DFT results

Crystal, Symmetry, Case, measured, Method, Remark, Result
rhombohedral As3H4MnNS6, R3, -, -, TASK, -, maximum local spin moment 4.554 Bohr magnetons
trigonal PtS8Sn2V, P-3m1, ferromagnetic order, -, r2SCAN, -, maximum local spin moment 1.345 Bohr magnetons
rhombohedral CdCr2O6V, R3, uniaxial strain ε = +1% along [11-20], -, HSE06, -, maximum local spin moment 2.616 Bohr magnetons
TlAgMnSnI6, R3, -, -, PBEsol+SOC, -, maximum local spin moment 4.327 Bohr magnetons; max. abs. orbital moment on a single atom 0.028 Bohr magnetons
L12 Sn3U, -, -, "Debye temperature = 196 K (calorimetric, high-temperature limit, from heat capacity above the low-temperature region)", HSE06, not the ground state; doubtful, maximum local spin moment 2.604 Bohr magnetons; Poisson's ratio (Voigt–Reuss–Hill average) 0.303; longitudinal wave speed cL in a polycrystal 3.197 km/s; shear sound speed (polycrystalline) 1.698 km/s; elastic Debye temperature θD 190.9 K
monoclinic C8H28F10N4O2Ti2, P21/c, at 2.5 GPa, -, PBEsol+U, not the ground state, maximum local spin moment 0.866 Bohr magnetons
tetragonal CrInPt2, P4/mmm, -1.2% (001) biaxial strain, -, WC, -, maximum local spin moment 3.710 Bohr magnetons
monoclinic C4H16Cl4FeN2, P21/c, at 1.5 GPa, -, r2SCAN+D3(BJ), -, maximum local spin moment 3.467 Bohr magnetons
tetragonal O5V4, I4/m, same cell size and shape as Ti4O5, -, HSE06, -, maximum local spin moment 2.263 Bohr magnetons
trigonal As2MnO6, P-31m, ferromagnetic alignment, -, PBE0, -, maximum local spin moment 4.622 Bohr magnetons
rhombohedral La2NiO6V, R-3, -1% (0001) biaxial strain, -, HSE06, not the ground state, maximum local spin moment 1.688 Bohr magnetons
tetragonal Cl4FePd, I-4, ferromagnetic alignment, -, sX-LDA, -, maximum local spin moment 4.372 Bohr magnetons
Cr2TeO6, P42/mnm, spins ferromagnetic, "Cr2TeO6 (P42/mnm): ordered moment = 2.45 μB (for Cr, 4.2 K)", WC, -, maximum local spin moment 2.352 Bohr magnetons
Sc2ZrCo3, P4/mmm, -, -, LDA, -, maximum local spin moment 0.000 Bohr magnetons
tetragonal Co2InMnN, P4/mmm, uniaxial strain ε = +0.8% along [001], -, HSE06, -, maximum local spin moment 3.666 Bohr magnetons
tetragonal Mn5SeTe4, I-4m2, -, -, LDA, not the ground state, maximum local spin moment 4.854 Bohr magnetons
rhombohedral Mn2O6TiZn, R3, -0.75% (0001) biaxial strain, -, rMS-RPBEl, -, maximum local spin moment 4.382 Bohr magnetons
tetragonal HfS4V, I-4, ferromagnetic order, -, HSE06, -, maximum local spin moment 1.032 Bohr magnetons
rhombohedral Br6OsTl, R-3m, -, -, HSE06, -, maximum local spin moment 2.118 Bohr magnetons
cubic Al4CoMnO8, F-43m, -, -, LDA, not the ground state, maximum local spin moment 3.821 Bohr magnetons
monoclinic Cl4KOOs, C2/m, uniaxial strain ε = +0.8% along [010], -, r2SCAN+D3(BJ), "doubtful: the k-mesh, or the interpolation on it, may be too coarse", maximum local spin moment 0.668 Bohr magnetons
OsCl4, Cmmm, -, -, r2SCAN+rVV10, -, maximum local spin moment 1.421 Bohr magnetons
tetragonal manganese sulfide, P42/mnm, at 7.5 GPa, "MnS (α, Fm-3m) at ambient pressure: ordered moment = 5 μB (for Mn, 4.2 K)", PBEsol, -, maximum local spin moment 2.949 Bohr magnetons
trigonal F6MnPbZn, P312, -, -, mBEEF, -, maximum local spin moment 4.636 Bohr magnetons
orthorhombic vanadium monoselenide, Cmcm, uniaxial strain ε = -1.5% along [010], -, HSE06, -, maximum local spin moment 2.513 Bohr magnetons
RbMnCl3, P4/mbm, spins up-up-down, "RbMnCl3 (phase not stated): ordered moment = 4.2 μB (for Mn, 4.2 K, from (102) magnetic line, neutron diffraction)", LDA, -, maximum local spin moment 4.495 Bohr magnetons; ΔE vs. the calculation with initially parallel spins -53.67 meV per Mn atom
trigonal Br6HfV, P-31m, ferromagnetic alignment, -, TASK, -, maximum local spin moment 2.583 Bohr magnetons
monoclinic BiF5Ni, C2/c, ferromagnetic alignment, -, r2SCAN, -, maximum local spin moment 1.767 Bohr magnetons
trigonal Br6KV2, P-31m, "collinear AFM, moments changing sign from one (11-20) plane to the next", -, PBEsol, -, maximum local spin moment 2.145 Bohr magnetons; total energy referenced to the ferromagnetically initialised calculation 20.64 meV per V atom
rhombohedral CdF6Mo, R-3, +1.6% (0001) biaxial strain, -, WC, -, maximum local spin moment 1.544 Bohr magnetons; strain energy Es 0.663 meV atom⁻¹; mean biaxial stress (tension positive) 0.482 GPa
MoClI3, P63mc, -, -, r2SCAN, -, maximum local spin moment 1.618 Bohr magnetons
trigonal ReSe2Te4W2, P3m1, -, -, LDA, doubtful, maximum local spin moment 0.000 Bohr magnetons